Calculated properties

hexagonal Y8Te [P-62m, No. 189], neutral Te_i, 27-site supercell
functional: r2SCAN+D3(BJ)-ATM+SOC
density of states within about 0.4 eV of the Fermi level: 1.076 states/eV per atom

ErCrO3 [Pnma], (100) surface, 5.5 Å film
functional: GGA-PBEsol
remark: doubtful: differences from other cells or methods may come from unequal k-meshes, smearings or other settings
spin polarisation near the Fermi level: -55.85 %

monoclinic Ti2TaNb8(110) surface [C2/m, No. 12], 8.6-Å-thick slab
functional: r²SCAN
density of states within about 0.2 eV of the Fermi level: 1.343 states/eV per atom

Cs2SnCl2At2 [I4/mmm]
functional: HSEsol
calculated smallest direct gap: 2.034 eV
hole mass (harmonic mean over directions): 0.334 m_e

Sn3Se2S4 [P-1], sheet, 2 layers
functional: HSE06@PBE
ionization potential: 6.95 eV

monoclinic antimony sulfoiodide [C2/m, No. 12], Te_I, 1 out of 12
functional: r2SCAN+rVV10
substitution energy: 1.72 eV

triclinic FePdNi3 [P-1, No. 2]
functional: PET-OMat-S (machine-learned potential)
volume: 12.0 Å³ per atom

α-cristobalite germanium dioxide, Ag_Ge, 1 out of 8
functional: r2SCAN+rVV10
net spin moment of the cell: 1 μB
largest spin moment on one atom: 0.204 μB

AuAsTe4 [C2/m], neutral Au interstitial, 36-atom cell
functional: r²SCAN
density of states within about 0.4 eV of the Fermi level: 0.484 states/eV per atom

Y2ScAlO6 [P21/c]
functional: WC
hole mass (harmonic mean over directions): 1.035 m_e

tetragonal RhCoPd2As2 [P-4m2, No. 115], Zn_Pd, 1 out of 8
functional: r²SCAN
lattice constant a: 3.817 Å
lattice constant c: 6.068 Å
mean distance from the doped site to its nearest neighbour: 2.469 Å
change in volume per atom: 0.516 %

Zn3SSe2 [Cc]
functional: HSE
shortest distance between two atoms: 2.357 Å

orthorhombic MgSiSbAs [I212121, No. 24]
functional: r2SCAN+SOC
formation energy: -0.24 eV per atom

Zr4Nb4Bi3Sb [Amm2]
functional: r²SCAN
formation energy: -0.36 eV per atom

Ge2N2O [Cm]
functional: rev-vdW-DF2
calculated widest gap near the Fermi level: 2.838 eV
calculated gap between filled and empty levels: 2.838 eV

tetragonal ordered BaSr0.5Ca0.5Bi [P-4m2, No. 115]
functional: GGA-PBEsol
volume: 39.4 Å³ per atom

Hf4Ta3MoGe4 [Pm]
functional: r²SCAN
density: 12.79 g/cm³
mean distance to the nearest neighbour: 2.662 Å
lattice constant a: 6.995 Å
lattice constant b: 3.597 Å
lattice constant c: 8.478 Å
β of the conventional cell: 90.04 °

Mg2TaPd9 [P4/mmm], neutral Pd vacancy (site 3 of 4), 24-atom cell, from the pure elements
functional: HSE
remark: doubtful: it includes the strain energy of another functional's geometry
formation energy: 1.59 eV

2H-copper aluminum oxide, Rh_Cu, x_Rh = 12.5%
functional: HISS
calculated gap between filled and empty levels: 1.416 eV

orthorhombic GeSi5 [C222, No. 21]
functional: r²SCAN
calculated widest gap near the Fermi level: 0.661 eV
calculated gap between filled and empty levels: 0.661 eV

monoclinic Cd2Mn3O8 [C2/m, No. 12]
functional: AK13
remark: not the ground state
largest spin moment on one atom: 3.011 μB

cubic ordered Ta0.75Nb0.25Co2Al [Pm-3m, No. 221]
functional: PBEsol+DMFT
largest lasting moment of a d shell in the paramagnet: 0.490 μB
largest instantaneous moment of a d shell: 1.704 μB
mass enhancement of the quasiparticles: 1.890

hexagonal SrCo2Zn3 [P6/mmm, No. 191], neutral V_Co, 36-site supercell, all Δμ = 0 relative to the elemental phases
functional: vdW-DF2
remark: doubtful: it includes the strain energy of another functional's geometry
formation energy: -0.33 eV

TiIn, slab model of the (001) surface, ~10 Å thick ({10-10} of the parent hexagonal lattice)
functional: SOGGA
remark: doubtful: the cells may be in different spin or electronic states, so their differences needn't come from the stated change
density of states within about 0.2 eV of the Fermi level: 1.496 states/eV per atom

tetragonal BaRuIrAs2 [I-4m2, No. 119]
functional: TASK
calculated band gap: 0.00 eV

monoclinic FeCo4Pd3 [Pm, No. 6]
functional: EAM (force field)
volume: 12.8 Å³ per atom

trigonal Ti6Pb2O [P-3m1, No. 164]
functional: MACE-MPA-0 (machine-learned potential)
volume: 16.7 Å³ per atom

tetragonal MnAlSi [P4/nmm, No. 129]
functional: r²SCAN
net magnetic moment: 0.63 μB per atom

tetragonal NbAu2 [I4/mmm, No. 139]
functional: rVV10+SOC
formation energy: -0.15 eV per atom

titanite-type CaGe2O5 [C2/c], Ir substituting for Ca, 1 in 4
functional: SCAN+rVV10
remark: doubtful: it includes the strain energy of another functional's geometry
substitution energy: 9.53 eV

SrIr2B2 [Fddd], Ga substituting for B, 1 in 12
functional: r²SCAN
substitution energy: 0.91 eV

tetragonal Fe3PtNi2(110) surface [P4/mmm, No. 123], 5.5-Å-thick slab
functional: r²SCAN
density of states within about 0.2 eV of the Fermi level: 0.673 states/eV per atom
largest spin moment on one atom: 3.348 μB